Computed values

[r2SCAN+rVV10] CsCdCmTe3 (Cmcm): magnitude of the Cm spin magnetic moment with spin-orbit coupling = 6.68 Bohr magnetons